DFT results

According to LAK on r²SCAN geometries, an O atom (bonded to 1 In and 2 Ga; 2.46 Å from the defect) at an O vacancy holding one H (charge -1; as H on metal; the missing O was bonded to 2 In and 1 Ga; nearest metals Zn at 1.5 Å, In at 1.9 Å, Zn at 2.1 Å, Zn at 2.6 Å and Ga at 3.0 Å) in amorphous InGaZnO4 (cooled at 270 K/ps) (remark: such values missed their lab check; a learned potential made the glass; metals trap two of the electrons, and in HSE06 such forms are almost never as stable as charge +1; includes a lasting rearrangement of the glass) has a nuclear quadrupole coupling constant C_Q of ¹⁷O of 4.29 MHz.

At the r²SCAN level, an O atom (bonded to 2 In and 2 Zn at 1.91 to 2.28 Å) in a-InGaZnO (In:Ga:Zn = 1:1:2) (defect-free quenched configuration #3) (remark: such values missed their lab check; a learned potential made the glass) shows a nuclear quadrupole coupling constant C_Q of ¹⁷O of -2.70 MHz and an electric-field-gradient (EFG) asymmetry η of 0.54.

At the HSE06 on r²SCAN geometries level, an O atom (bonded to 1 Ga and 2 Zn; 2.18 Å from the defect) at interstitial H (charge -1; as a hydroxyl; nearest metals Zn at 2.4 Å, Zn at 2.4 Å, In at 2.6 Å, Zn at 2.7 Å and Zn at 2.7 Å) in a-InGaZnO (In:Ga:Zn = 1:3:6) (remark: such values missed their lab check; a learned potential made the glass; metals trap two of the electrons, and in HSE06 such forms are almost never as stable as charge +1) shows a nuclear quadrupole coupling constant C_Q of ¹⁷O of 4.15 MHz.

According to r²SCAN, an O atom (bonded to 1 In and 2 Ga at 1.86 to 2.35 Å) in a-InGaZnO (In:Ga:Zn = 2:1:2) (defect-free quenched configuration #2) (remark: such values missed their lab check; a learned potential made the glass) has a nuclear quadrupole coupling constant C_Q of ¹⁷O of -2.82 MHz and an electric-field-gradient (EFG) asymmetry η of 0.72.

At the r²SCAN level, an O atom (bonded to 2 In and 1 Ga at 1.80 to 2.13 Å) in amorphous oxide of In and Ga in the atomic ratio 1:1 (defect-free quenched configuration #4) (remark: such values missed their lab check; a learned potential made the glass) shows a nuclear quadrupole coupling constant C_Q of ¹⁷O of 5.54 MHz and an electric-field-gradient (EFG) asymmetry η of 0.27.

According to LAK on r²SCAN geometries, an O atom (neighbours In at 2.14 Å (which has 5 O), In at 2.18 Å (5 O), In at 2.22 Å (4 O), In at 2.23 Å (5 O); 2.48 Å from the defect) at an O vacancy (charge 0; the missing O was bonded to 3 In; nearest metals In at 1.5 Å, In at 1.9 Å, In at 2.9 Å, In at 3.5 Å and In at 3.7 Å) in a-InGaZnO (In:Ga:Zn = 4:1:1) (remark: such values missed their lab check; a learned potential made the glass; the structure isn't a minimum in HSE06; the sign means little, as η is near 1) has a nuclear quadrupole coupling constant C_Q of ¹⁷O of 0.99 MHz and an electric-field-gradient (EFG) asymmetry η of 0.81.

At the r²SCAN level, an O atom (bonded to 3 Ga at 1.88 to 1.95 Å) (the lower in coupling of 2 such) in amorphous oxide of In and Ga in the atomic ratio 1:5 (defect-free quenched configuration #2) (remark: such values missed their lab check; a learned potential made the glass) shows a nuclear quadrupole coupling constant C_Q of ¹⁷O of 4.26 MHz and an electric-field-gradient (EFG) asymmetry η of 0.47.

According to HSE06 on r²SCAN geometries, an O atom (bonded to 1 In and 2 Ga; 3.08 Å from the defect) at an O vacancy (charge 0; the missing O was bonded to 2 In and 2 Zn; nearest metals In at 1.3 Å, In at 1.8 Å, Zn at 2.3 Å, Zn at 2.7 Å and Ga at 3.5 Å) in amorphous In-Ga-Zn oxide (In:Ga:Zn = 2:1:1) (remark: such values missed their lab check; a learned potential made the glass; includes a lasting rearrangement of the glass) has a nuclear quadrupole coupling constant C_Q of ¹⁷O of 5.03 MHz.

At the HSE06 on r²SCAN geometries level, an O atom (bonded to 3 Ga; 3.23 Å from the defect) at interstitial H (charge -1; as a hydroxyl; nearest metals Zn at 2.4 Å, Zn at 2.5 Å, Zn at 2.8 Å, In at 2.9 Å and Ga at 2.9 Å) in a-InGaZnO (In:Ga:Zn = 1:3:2) (remark: such values missed their lab check; a learned potential made the glass; metals trap two of the electrons, and in HSE06 such forms are almost never as stable as charge +1) shows a nuclear quadrupole coupling constant C_Q of ¹⁷O of 5.98 MHz.

At the r²SCAN level, an O atom (bonded to 1 In, 2 Ga and 1 Zn; 2.63 Å from the defect) at an O vacancy (charge 0; the missing O was bonded to 1 In and 2 Ga; nearest metals Ga at 1.6 Å, Ga at 1.7 Å, In at 2.0 Å, Ga at 3.0 Å and Ga at 3.3 Å) in a-InGaZnO (In:Ga:Zn = 1:4:1) (remark: such values missed their lab check; a learned potential made the glass) shows a nuclear quadrupole coupling constant C_Q of ¹⁷O of -2.73 MHz and an electric-field-gradient (EFG) asymmetry η of 0.30.

At the HSE06 on r²SCAN geometries level, an O atom (bonded to 3 In; 2.97 Å from the defect) at an O vacancy (charge +2; the missing O was bonded to 4 In; nearest metals In at 2.5 Å, In at 2.6 Å, In at 2.6 Å, In at 2.8 Å and In at 3.3 Å) in am-In2O3 (remark: such values missed their lab check; a learned potential made the glass) shows a nuclear quadrupole coupling constant C_Q of ¹⁷O of 3.74 MHz.

According to r²SCAN, an O atom (bonded to 2 In, 1 Ga and 1 Zn at 1.88 to 2.31 Å) in a-InGaZnO (In:Ga:Zn = 4:2:3) (defect-free quenched configuration #3) (remark: such values missed their lab check; a learned potential made the glass) has a nuclear quadrupole coupling constant C_Q of ¹⁷O of 2.54 MHz and an electric-field-gradient (EFG) asymmetry η of 0.27.

According to r²SCAN, an O atom (bonded to 1 In and 3 Zn; 3.68 Å from the defect) at an O vacancy (charge +2; the missing O was bonded to 1 Ga and 2 Zn; nearest metals Zn at 2.4 Å, Ga at 2.5 Å, Zn at 2.7 Å, Zn at 3.0 Å and Zn at 3.4 Å) in a-InGaZnO (In:Ga:Zn = 5:1:3) (remark: such values missed their lab check; a learned potential made the glass; includes a lasting rearrangement of the glass) has a nuclear quadrupole coupling constant C_Q of ¹⁷O of 4.08 MHz and an electric-field-gradient (EFG) asymmetry η of 0.85.

At the LAK on r²SCAN geometries level, an O atom (bonded to 3 In and 1 Zn at 2.04 to 2.25 Å) in amorphous In-Ga-Zn oxide (In:Ga:Zn = 3:1:2) (defect-free, quenched sample 2) (remark: such values missed their lab check; a learned potential made the glass) shows a nuclear quadrupole coupling constant C_Q of ¹⁷O of -2.59 MHz.

At the LAK on r²SCAN geometries level, an O atom (bonded to 2 In and 2 Zn; 2.86 Å from the defect) at an O vacancy holding one H (charge -1; as H on metal; the missing O was bonded to 2 In and 1 Zn; nearest metals In at 1.6 Å, In at 2.1 Å, In at 2.2 Å, Zn at 2.6 Å and Zn at 3.1 Å) in a-InGaZnO (In:Ga:Zn = 3:1:1) (remark: such values missed their lab check; a learned potential made the glass; it may ionize in a larger cell; metals trap two of the electrons, and in HSE06 such forms are almost never as stable as charge +1) shows a nuclear quadrupole coupling constant C_Q of ¹⁷O of -2.31 MHz.

At the r²SCAN level, an O atom (bonded to 2 In and 2 Zn; 3.17 Å from the defect) at interstitial H (charge -1; as a hydroxyl; nearest metals Zn at 2.6 Å, In at 2.7 Å, In at 2.8 Å, Zn at 2.9 Å and Zn at 2.9 Å) in amorphous oxide of In and Zn in the atomic ratio 1:3 (remark: such values missed their lab check; a learned potential made the glass; it may ionize in a larger cell; metals trap two of the electrons, and in HSE06 such forms are almost never as stable as charge +1) shows a nuclear quadrupole coupling constant C_Q of ¹⁷O of -2.06 MHz and an electric-field-gradient (EFG) asymmetry η of 0.80.

At the r²SCAN with semicore states level, an O atom (bonded to 3 In and 1 Ga at 2.09 to 2.38 Å) in amorphous oxide of In and Ga in the atomic ratio 3:1 (defect-free quenched configuration #4) (remark: such values missed their lab check; a learned potential made the glass; the sign means little, as η is near 1) shows a nuclear quadrupole coupling constant C_Q of ¹⁷O of 2.43 MHz.

According to r²SCAN with semicore states, an O atom (bonded to 3 In and 1 Ga at 1.89 to 2.33 Å) in a-InGaZnO (In:Ga:Zn = 10:1:1) (defect-free quenched configuration #3) (remark: such values missed their lab check; a learned potential made the glass) has a nuclear quadrupole coupling constant C_Q of ¹⁷O of 3.83 MHz.

According to r²SCAN, an O atom (bonded to 2 In and 2 Zn at 1.94 to 2.23 Å) in amorphous In-Ga-Zn oxide (In:Ga:Zn = 5:1:6) (defect-free, quenched sample 4) (remark: such values missed their lab check; a learned potential made the glass) has a nuclear quadrupole coupling constant C_Q of ¹⁷O of 1.62 MHz and an electric-field-gradient (EFG) asymmetry η of 0.39.

According to r²SCAN, an O atom (bonded to 3 In; 2.81 Å from the defect) at interstitial H (charge -1; as a hydroxyl; nearest metals Ga at 2.7 Å, Zn at 2.7 Å, In at 2.9 Å, In at 2.9 Å and In at 3.1 Å) in a-InGaZnO (In:Ga:Zn = 2:2:1) (remark: such values missed their lab check; a learned potential made the glass; metals trap two of the electrons, and in HSE06 such forms are almost never as stable as charge +1) has a nuclear quadrupole coupling constant C_Q of ¹⁷O of 5.43 MHz and an electric-field-gradient (EFG) asymmetry η of 0.46.

According to HSE06 on r²SCAN geometries, an O atom (neighbours Zn at 1.90 Å (which has 5 O), Zn at 1.96 Å (4 O), In at 2.11 Å (6 O), In at 2.33 Å (5 O); 2.55 Å from the defect) at an O vacancy holding two H (charge 0; as two H on metals; the missing O was bonded to 1 In, 2 Ga and 1 Zn; nearest metals Zn at 1.9 Å, Ga at 2.0 Å, In at 2.2 Å, Ga at 3.0 Å and Ga at 3.2 Å) in a-InGaZnO (In:Ga:Zn = 1:2:1) (remark: such values missed their lab check; a learned potential made the glass; includes a lasting rearrangement of the glass) has a nuclear quadrupole coupling constant C_Q of ¹⁷O of 2.01 MHz and an electric-field-gradient (EFG) asymmetry η of 0.77.

According to r²SCAN, an O atom (bonded to 4 Zn; 3.86 Å from the defect) at interstitial H (charge -1; as a hydroxyl; nearest metals Zn at 2.4 Å, Ga at 2.5 Å, Zn at 2.5 Å, Zn at 2.5 Å and Ga at 3.0 Å) in amorphous oxide of Ga and Zn in the atomic ratio 1:2 (remark: such values missed their lab check; a learned potential made the glass; metals trap two of the electrons, and in HSE06 such forms are almost never as stable as charge +1) has a nuclear quadrupole coupling constant C_Q of ¹⁷O of -1.75 MHz and an electric-field-gradient (EFG) asymmetry η of 0.69.

According to r²SCAN, an O atom (bonded to 3 In; 3.10 Å from the defect) at an O vacancy holding two H (charge 0; as two H on metals; the missing O was bonded to 2 In, 1 Ga and 1 Zn; nearest metals Zn at 1.9 Å, Ga at 2.1 Å, In at 2.5 Å, In at 3.1 Å and In at 3.6 Å) in a-InGaZnO (In:Ga:Zn = 3:2:1) (remark: such values missed their lab check; a learned potential made the glass) has a nuclear quadrupole coupling constant C_Q of ¹⁷O of 5.05 MHz and an electric-field-gradient (EFG) asymmetry η of 0.10.

According to LAK on r²SCAN geometries, an O atom (bonded to 2 In and 1 Zn; 2.62 Å from the defect) at interstitial H (charge -1; as a hydroxyl; nearest metals Zn at 2.5 Å, In at 2.6 Å, In at 2.8 Å, In at 2.9 Å and In at 2.9 Å) in amorphous In-Zn oxide (In:Zn = 5:1) (remark: such values missed their lab check; a learned potential made the glass; it may ionize in a larger cell; metals trap two of the electrons, and in HSE06 such forms are almost never as stable as charge +1; includes a lasting rearrangement of the glass; the sign means little, as η is near 1) has a nuclear quadrupole coupling constant C_Q of ¹⁷O of 2.24 MHz.